| Compound | Symmetry | System | Method | Remark | Result |
|---|---|---|---|---|---|
| tetragonal Ti2Ga | I4/mmm | zirconium atom occupying a titanium lattice site, site fraction 1/18 | DFT-PBEsol | - | density of states within about 0.4 eV of the Fermi level 0.873 states/eV per atom |
| tetragonal CaAgZnSi2 | I-4m2 | - | DFT (LDA) | - | density of states within about 0.4 eV of the Fermi level 0.202 states/eV per atom |
| hexagonal Hf3Cu4Si2 | P-62m | cobalt atom occupying a copper lattice site (12-fold site), site fraction 1/12 | DFT-r2SCAN | - | density of states within about 0.4 eV of the Fermi level 0.350 states/eV per atom |
| triclinic WSe6ICl6 | P-1 | sulfur atom occupying a selenium lattice site (site 3 of 3), site fraction 1/12 | r2SCAN+D3(BJ) | - | density of states within about 0.4 eV of the Fermi level 0.549 states/eV per atom |
| orthorhombic Ta4Mo3Ir | Pmmm | - | DFT-r2SCAN | - | density of states within about 0.4 eV of the Fermi level 0.519 states/eV per atom; shear modulus (Hill average) 103.4 GPa; Young's modulus (Hill average) 273.2 GPa; Poisson's ratio (Hill average) 0.321; longitudinal speed of sound in a polycrystal 5.088 km/s; transverse speed of sound in a polycrystal 2.611 km/s |
| HfZrPtTe6 | P3m1 | neutral Te vacancy (site 4 of 6), 36-atom cell | DFT-r2SCAN | - | density of states within about 0.4 eV of the Fermi level 0.301 states/eV per atom |
| PrBi2O4I | P4/mmm | - | DFT-r2SCAN | - | density of states within about 0.4 eV of the Fermi level 0.332 states/eV per atom; spin polarisation near the Fermi level 96.21 %; largest spin moment on one atom 1.813 μB |
| monoclinic Zr2WMoS8 | Pm | neutral sulfur vacancy defect (site 6 of 8), 24-atom supercell | r2SCAN+D3(BJ) | - | density of states within about 0.4 eV of the Fermi level 0.433 states/eV per atom |
| tetragonal Ti4Mo3Al9 | P4/mmm | magnesium atom occupying a titanium lattice site (site 2 of 3), site fraction 1/8 | r2SCAN-L | - | density of states within about 0.4 eV of the Fermi level 0.634 states/eV per atom |
| triclinic Y2ZnSn | P-1 | arsenic atom occupying a tin lattice site, site fraction 1/8 | BEEF-vdW | - | density of states within about 0.4 eV of the Fermi level 0.930 states/eV per atom |
| TaIr7 | Fm-3m | neutral H interstitial, 32-atom cell | OFR2 | - | density of states within about 0.4 eV of the Fermi level 0.724 states/eV per atom |
| tetragonal Pd2Cu | I4/mmm | silver atom occupying a copper lattice site, site fraction 1/9 | DFT-HSE06 | doubtful | density of states within about 0.4 eV of the Fermi level 0.502 states/eV per atom |
| trigonal TiTa3V8 | P3m1 | - | GAM | - | density of states within about 0.4 eV of the Fermi level 1.383 states/eV per atom |
| tetragonal Y4BiTe3 | I4/mmm | neutral yttrium vacancy defect (next to 1 Bi and 5 Te), 40-atom supercell | DFT-PBEsol | - | density of states within about 0.4 eV of the Fermi level 0.466 states/eV per atom |
| tetragonal Ti2Ni2Sn | P42/mnm | - | HISS | - | density of states within about 0.4 eV of the Fermi level 0.312 states/eV per atom |
| hexagonal Nb2Cr3Si | P63/mmc | tantalum atom occupying a niobium lattice site, x_Ta = 25% | BEEF-vdW | - | density of states within about 0.4 eV of the Fermi level 0.616 states/eV per atom |